DFT results

## amorphous InGaZnO4 (cooled at 3 K/ps), O atom (bonded to 2 In and 2 Zn at 1.93 to 2.34 Å), defect-free, quenched sample 1
r²SCAN with semicore states results
remark: such values missed their lab check; a learned potential made the glass
C_Q (e²qQ/h) of ¹⁷O: 2.21 MHz